Computed values

GGA-PBE predicts that the (010) surface of marcasite-type RuTe2 in Pnnm (12.8 Å film) has a CBM depth below vacuum of 4.55 eV.
rev-vdW-DF2 gives a two-dimensional (2D) nanosheet of ordered Hf0.5Ti0.5NCl in Pmm2, no. 25 (1 layer) (remark: doubtful) a CBM depth below vacuum of 5.15 eV.
DFT-LDA predicts that ordered Sc0.5Ga0.5N(11-20) surface in P3m1, no. 156 (5.1 Å film) has a CBM depth below vacuum of 2.97 eV.
GGA-PBEsol gives zinc blende InN(110) surface (7.1 Å film) a CBM depth below vacuum of 4.69 eV. Measurements on InN (P63mc) find an electron affinity of 5.8 eV (approximate value).
PBE+D3 predicts that AlGaO3(0001) surface in R-3, no. 148 (13.4 Å film) has a CBM depth below vacuum of 3.14 eV.
GGA-PBEsol predicts that the (001) surface of Ga2Al2GeO8 in C2/m (7.6 Å film) has a CBM depth below vacuum of 5.42 eV.
PBEsol+D3(BJ) gives a two-dimensional (2D) nanosheet of Ga3In3SeS2Te3 (remark: doubtful) a CBM depth below vacuum of 4.52 eV.
r2SCAN+D3(BJ) gives ordered In0.5Ga0.5N(010) surface in Cm, no. 8 (6.7 Å film) a CBM depth below vacuum of 4.48 eV.